Calculated properties

amorphous mixed oxide of indium, gallium and zinc in the atomic proportions 3:1:2, O atom (bonded to 2 In and 1 Ga; 3.48 Å from the defect) at an O vacancy (charge 0; the missing O was bonded to 2 In and 2 Zn; nearest metals Zn at 1.7 Å, In at 2.0 Å, Zn at 2.3 Å, In at 2.5 Å and In at 3.2 Å) by r2SCAN (remark: such values missed their lab check; a learned potential made the glass; it may ionize in a larger cell) => ¹⁷O C_Q 5.51 MHz, asymmetry parameter of the nuclear quadrupole interaction 0.34
monoclinic ZrO<sub>2</sub> in P2<sub>1</sub>/c, N dopant on an O site adjacent to a Cl dopant on an O site (N<sub>O</sub>–Cl<sub>O</sub>), most stable geometry for each charge state by DD-r2SCAN (remark: its two charges lie on unlike sites or axes; not checked against measurements) => (0/−) defect level above the top of the valence band 5.41 eV, ∂(ε(0/-1) − E<sub>VBM</sub>)/∂P 14 meV/GPa, pressure coefficient of E<sub>C</sub> − ε(0/-1) -12 meV/GPa
the gas-phase ion-pair formation e⁻ + HfCl3(OH) → HfCl2(OH)⁺ + Cl⁻ + e⁻ by B2GP-PLYP-D3(BJ)//ωB97X-D3(BJ) (remark: not checked against measurements) => 0 K thermochemical limit for the reaction 9.12 eV
silicon (111) surface with one CH<sub>3</sub> bonded to every outermost atom, surface Si atom (bonded to 3 Si, and to O of the adsorbate; 2.7 Å below the adsorbate-free surface's top heavy atom) beside reacted H2O2 (split into H2O (with no bond to the surface) and O (on Si)), surface coverage 0.87 nm⁻² by PBEsol ΔSCF on r2SCAN+rVV10 geometries (remark: other products may be lower) => silicon 2p3/2 ionisation energy referred to the adsorbate-free surface's vacuum level after calibration against a single measured line 103.68 eV, Si 2p3/2 relative binding energy (substrate line set to zero) 0.48 eV
the gas-phase dissociative electron attachment e⁻ + PCl3 → PCl2⁻ + Cl by CCSD(T)//ωB97X-D3(BJ) (remark: not checked against measurements) => 0 K thermochemical limit for the reaction 1.59 eV
monoclinic HfO<sub>2</sub>, Mo dopant on a Hf site (Mo<sub>Hf</sub>), total spin moment of 1 μB in the +1 charge state and 2 μB in the 0 charge state by r2SCAN (remark: such energies were too low in their lab check) => vertical luminescence energy for conduction-band electron capture, initial defect charge +1 1.62 eV, E<sub>abs</sub> for electron photoemission to the conduction band from q = 0 (vertical) 3.46 eV
amorphous SiO<sub>2</sub> film surface with an areal OH density of 4.1/nm², trimethylindium adsorbed, surface cell area 1.45 nm², p = 10 Pa by transition-state theory on HSE06-D3(BJ)//r2SCAN+rVV10 (remark: not checked against measurements; one patch of a glass that a learned potential made; the slab has a lower form) => log10(θ) at adsorption-desorption equilibrium for the intact molecule, 250 °C, reactions ignored -7.1
gaseous Ir(SiH3)⁻, anion of: (silyl)iridium by ωB97M-V//ωB97X-D3(BJ) => spin multiplicity of the lowest electronic state 2
first transition state in the aqueous oxidation of the Ge-H bond of Ge(OH)3-H by peracetic acid, 3 further explicit waters, etchant at 1 mol/L, multistep oxidation; at this point: Ge-O forms and 2 H transfers by ωB97M-V/SMD//B3LYP-D4 => WBI(Ge–H_leaving) 0.85, intrinsic atomic orbital partial charge on the central germanium atom 1.45 e, leaving H atom charge (IAO) -0.13 e, Wiberg bond index (WBI) for the incipient Ge–O bond 0.30
a-SiOCN (11 at.% H, Si<sub>40</sub>O<sub>40</sub>N<sub>18</sub>C<sub>10</sub>H<sub>14</sub> supercell), reaction Si-C + H2O → Si-OH + H-C of one molecule with one Si-C bond, minimum over the sampled bonds of this type by rev-vdW-DF2 on r2SCAN+rVV10 geometries (remark: the same calculation in r2SCAN+rVV10 missed its lab check on reaction energies; the glass is a bond-switching model) => product-state energy with the free molecule plus empty glass as the zero of energy (negative = more stable) -2.58 eV
Si dangling bond (backed by three O) with P in place of the Si near the interface of nitrided SiO2 on Si(001), 5.9 angstroms inside the SiO<sub>2</sub> (amorphous) from interface 1 by HISS (remark: one site in one model; shallow levels aren't counted) => stable charge state throughout the Si band gap 0.00 e
diamond (C), Si in an interstitial position (Si<sub>i</sub>), at the lowest point of the migration energy curve by PBEsol (remark: the same calculation in r2SCAN missed its lab check) => lowest eigenvalue of the elastic dipole tensor in charge state 0 (positive for lattice expansion) 35.2 eV, median of the three elastic dipole tensor eigenvalues for the defect with charge 0 (positive when the crystal tends to expand) 41.5 eV, largest principal value of the elastic dipole tensor in charge state 0 (positive for lattice expansion) 83.8 eV
polar orthorhombic (Pca21) HfO2 with Ce on 12.5% of the cation sites, stress-free, one quasi-random Hf28Ce4O64 cell, uniform polarization reversal with the polar and spacer layers swapping roles by PBEsol (remark: not checked against measurements; another path to the same state is lower) => transition-state energy for polarization switching, relative to the initial polar state 78.8 meV per formula unit
Rh in Fm-3m, Ge migration by the vacancy mechanism, path: the lowest for long-range travel, on Rh's site, paired with a vacancy of Rh by RPBE => migration barrier E<sub>m</sub> 1.38 eV
BHCl<sub>2</sub>/Cu(111) adsorption system by RPBE//rev-vdW-DF2 (remark: the same calculation in rev-vdW-DF2 missed its lab check) => ΔE<sub>ads</sub> (negative for stable adsorption) 0.27 eV, ΔE<sub>form</sub> with HCl, BH<sub>3</sub> and H<sub>2</sub> gases as the energy reference -1.35 eV
interstitial O in amorphous In-Ga-Zn oxide (In:Ga:Zn = 4:2:3), Fermi level at the conduction band minimum, against ½O2 by HSE06 (remark: a learned potential made the glass; not checked against measurements, and a related check on crystals missed) => std. dev. of formation energy over sites, q = 0 0.17 eV, std. dev. of formation energy over sites, q = -2 0.52 eV
PtAl in P2<sub>1</sub>3, freestanding nanowire (growth direction [100], diameter 0.48 nm), 6 atoms per unit cell, composition Al<sub>3</sub>Pt<sub>3</sub>, T = 300 K, transport along the wire axis by PBEsol on rescaled r2SCAN geometries (remark: not checked against measurements; partly reconstructed from the ideal cut) => ballistic conductance G<sub>b</sub> with E<sub>F</sub> shifted by -0.2 eV 2.94 G₀, ballistic conductance G<sub>b</sub> with E<sub>F</sub> shifted by -0.1 eV 3.00 G₀, ballistic conductance G<sub>b</sub> with E<sub>F</sub> shifted by +0.1 eV 3.14 G₀, ballistic conductance G<sub>b</sub> with E<sub>F</sub> shifted by +0.2 eV 3.91 G₀
Zn/W co-substituted wurtzite AlN with cation-site fractions of 12.5% Zn and 4.17% W, σ = 0, single SQS configuration, Al<sub>40</sub>Zn<sub>6</sub>W<sub>2</sub>N<sub>48</sub> by r2SCAN+rVV10 (remark: this method missed its lab check) => thickness-extensional coupling factor squared, k_t² 7.1 %
H_i defect in amorphous Ga-Zn oxide, cation ratio Ga:Zn = 5:1, 174-atom cell, configuration 1, Fermi energy at the conduction band edge, ½H<sub>2</sub> reference by r2SCAN (remark: a learned potential made the glass; not checked against measurements) => formation energy at the most stable site in charge state +1 -0.77 eV, lowest formation energy over sites at charge -1, considering only hydride configurations at -1 0.52 eV
amorphous In-Zn oxide (In:Zn = 1:2), Zn atom (bonded to 4 O; 3.60 Å from the defect) (the lower in coupling of 2 such) at an O vacancy holding one H (charge -1; as H on metal; the missing O was bonded to 1 In and 3 Zn; nearest metals In at 1.9 Å, Zn at 1.9 Å, Zn at 2.3 Å, Zn at 2.4 Å and Zn at 3.6 Å) by HSE06 on r2SCAN geometries (remark: such values missed their lab check; a learned potential made the glass; it may ionize in a larger cell; metals trap two of the electrons, and in HSE06 such forms are almost never as stable as charge +1) => ⁶⁷Zn quadrupolar coupling constant C_Q 22.9 MHz
am-InGaZnO<sub>4</sub>, O atom (bonded to 3 In and 1 Zn; to 3 In without the defect; 2.58 Å from the defect) at an O vacancy (charge +2; the missing O was bonded to 1 In, 1 Ga and 2 Zn; nearest metals Zn at 1.9 Å, Ga at 2.1 Å, Zn at 2.5 Å, In at 3.0 Å and Ga at 3.1 Å) by LAK on r2SCAN geometries (remark: such values missed their lab check; a learned potential made the glass) => ¹⁷O C_Q 2.12 MHz
gaseous BMe(OMe)⁻, anion of: methoxo(methyl)boron by ωB97M-V//ωB97X-D3(BJ) => spin multiplicity of the lowest electronic state 1
amorphous mixed oxide of indium, gallium and zinc in the atomic proportions 1:2:1, Ga atom (bonded to 5 O; 2.51 Å from the defect) at interstitial H (charge -1; as a hydroxyl; nearest metals Ga at 2.5 Å, Ga at 2.6 Å, Zn at 2.6 Å, In at 2.8 Å and Ga at 2.8 Å) by LAK on r2SCAN geometries (remark: such values missed their lab check; a learned potential made the glass; it may ionize in a larger cell; metals trap two of the electrons, and in HSE06 such forms are almost never as stable as charge +1) => ⁷¹Ga quadrupolar coupling constant C_Q 19.2 MHz
one added water molecule (whole or as two hydroxyls) in amorphous In-Zn oxide (In:Zn = 1:3), averaged over sites neighbouring voids by HSE06 (remark: a learned potential made the glass; not checked against measurements, and a related check on crystals missed; the sites that gave a value needn't be typical) => ΔE(molecule → 2 OH) -0.43 eV